DFT results

[AM05] Ti2NF2Cl (Pmmm) (remark: doubtful: it includes the strain energy of another functional's geometry): E_f = -2.28 eV/atom
[HSE] LiCaHfNbO6 (F-43m): calculated bandgap = 3.96 eV
[LDA] HgCl2, isolated sheet: E_vac − E_VBM = 7.68 eV
[GGA-PBEsol] In2Al2P3As (Pm), on the lattice of In2Al2P3Sb: mean nearest-neighbour distance = 2.481 Å, average nearest-neighbor distance at the 4-coordinate As site = 2.571 Å
[PET-OMat-S (machine-learned potential)] Hf4Co7Ge6 (Im-3m), +1.5% biaxial strain in the (110) plane: mean atomic volume = 14.5 Å^3/atom
[GGA-PBEsol] InGaN2 (P4/mmm), on the lattice of InScN2: incompressibility = 139 GPa
[MS2] NbN (P63mc): calculated bandgap = 0.00 eV; vs experimental value: NbN (phase not stated): band gap 0 eV (a metal, no gap)
[rSCAN] LaAlO3 (I4/mcm), +4.5% shear strain between [110] and [001]: calculated bandgap = 4.08 eV; vs experimental value: unstrained LaAlO3 (amorphous): band gap 5.6 eV
[SevenNet-l3i5 (machine-learned potential)] TaMoCo4 (F-43m): incompressibility = 226 GPa
[GGA-PBEsol] Sc2Hg3Sb4 (P-43m), at 1 GPa: calculated bandgap = 0.31 eV
[SevenNet-0 (machine-learned potential)] CuInSSe (Cc): incompressibility = 52 GPa
[RPBE] KCaZrNbO6 (F-43m): calculated bandgap = 2.46 eV
[revPBE] Ba2TiPbO6 (P4/mmm) (remark: doubtful: the gap is so narrow that the bands may be crossed or inverted): calculated bandgap = 0.03 eV
[Tersoff (force field)] Si2C3 (R3m), at 9 GPa (remark: doubtful: it relaxed to a cell whose proportions differ from the given one's by over 8%): mean atomic volume = 9.9 Å^3/atom
[GGA-PBE] Ba3SrMn4O12 (P-3m1) (remark: not the ground state): mean atomic volume = 13.0 Å^3/atom
[SevenNet-l3i5 (machine-learned potential)] TiTaO4 (I41md): total energy with respect to the Cmc21 structure = -137.8 meV per atom